Simulation summary

At the GGA-PBEsol level, Mg2VAs3 (space group Cmc2_1) shows a shear modulus (Hill average) of 6.92 GPa, a Young's modulus (Hill average) of 19.77 GPa, a highest zone-centre vibration of the computed cell of 348.5 cm⁻¹, a Poisson's ratio (Hill average) of 0.428, a longitudinal speed of sound in a polycrystal of 3.883 km/s and a transverse speed of sound in a polycrystal of 1.379 km/s.
According to PET-MAD-S 1.6 (machine-learned potential), Pb6S2SeTe3 (space group C2/m) has a shear modulus (Hill average) of 22.21 GPa, a Young's modulus (Hill average) of 57.28 GPa, a Poisson's ratio (Hill average) of 0.289, a longitudinal speed of sound in a polycrystal of 3.095 km/s, a transverse speed of sound in a polycrystal of 1.685 km/s and an elastic Debye temperature of 177.6 K.
At the EAM (force field) level, Pd2FeAu (space group P4/mmm) shows a shear modulus (Hill average) of 44.48 GPa, a Young's modulus (Hill average) of 122.9 GPa, an elastic constant C11 of 251.0 GPa, an elastic constant C12 of 127.3 GPa, an elastic constant C13 of 159.5 GPa and an elastic constant C33 of 180.4 GPa.
According to SevenNet-0 (machine-learned potential), BaCaOTe (space group P63mc) has a shear modulus (Hill average) of 12.79 GPa, a Young's modulus (Hill average) of 34.54 GPa, an elastic constant C11 of 50.63 GPa, an elastic constant C12 of 32.68 GPa, an elastic constant C13 of 29.65 GPa and an elastic constant C33 of 62.02 GPa.
At the PET-OMat-S (machine-learned potential) level, La2ZnHgHf2As6 (space group Pm) shows a shear modulus (Hill average) of 36.61 GPa, a Young's modulus (Hill average) of 92.50 GPa, a highest zone-centre vibration of the computed cell of 220.3 cm⁻¹, a Poisson's ratio (Hill average) of 0.263, a longitudinal speed of sound in a polycrystal of 3.789 km/s and a transverse speed of sound in a polycrystal of 2.147 km/s.
At the EAM (force field) level, MgAuAl4 (space group C2/m) shows a shear modulus (Hill average) of 9.28 GPa, a Young's modulus (Hill average) of 26.86 GPa, a Poisson's ratio (Hill average) of 0.447, a longitudinal speed of sound in a polycrystal of 4.301 km/s, a transverse speed of sound in a polycrystal of 1.334 km/s and an elastic Debye temperature of 174.4 K.
At the Hartree-Fock level, ordered Rb0.5K2.5P (space group P3m1) shows a shear modulus (Hill average) of 6.64 GPa, a Young's modulus (Hill average) of 17.23 GPa, an elastic constant C11 of 24.64 GPa, an elastic constant C12 of 12.64 GPa and an elastic constant C13 of 5.78 GPa.
According to GGA-PBEsol, CdZnIn4O8 (space group F-43m) has a shear modulus (Hill average) of 50.62 GPa, a Young's modulus (Hill average) of 136.0 GPa, an elastic constant C11 of 193.8 GPa, an elastic constant C12 of 119.6 GPa and an elastic constant C44 of 62.30 GPa.
At the PET-OMAD-S (machine-learned potential) level, BaCaAs2 (space group P-6m2) shows a shear modulus (Hill average) of 22.50 GPa, a Young's modulus (Hill average) of 56.82 GPa, an elastic constant C11 of 67.69 GPa, an elastic constant C12 of 29.43 GPa, an elastic constant C13 of 24.38 GPa and an elastic constant C33 of 67.57 GPa.
At the PET-MAD-S 1.6 (machine-learned potential) level, TiWN (space group Imma) shows a shear modulus (Hill average) of 96.77 GPa, a Young's modulus (Hill average) of 257.7 GPa, a Poisson's ratio (Hill average) of 0.332, a longitudinal speed of sound in a polycrystal of 5.829 km/s, a transverse speed of sound in a polycrystal of 2.926 km/s and an elastic Debye temperature of 426.4 K.
According to MACE-MPA-0 (machine-learned potential), CoPt2Cu3 (space group Cmcm) has a shear modulus (Hill average) of 61.78 GPa, a Young's modulus (Hill average) of 165.9 GPa, a highest zone-centre vibration of the computed cell of 218.8 cm⁻¹, an energy of mixing from CoCu and PtCu in the P63/mmc structure of 6.693 meV/atom, a Poisson's ratio (Hill average) of 0.343 and a longitudinal speed of sound in a polycrystal of 4.386 km/s.
At the MACE-MPA-0 (machine-learned potential) level, MgCdZn2Se4 (space group Amm2) shows a shear modulus (Hill average) of 18.90 GPa, a Young's modulus (Hill average) of 50.14 GPa, a Poisson's ratio (Hill average) of 0.327, a longitudinal speed of sound in a polycrystal of 3.979 km/s, a transverse speed of sound in a polycrystal of 2.018 km/s and an elastic Debye temperature of 227.0 K.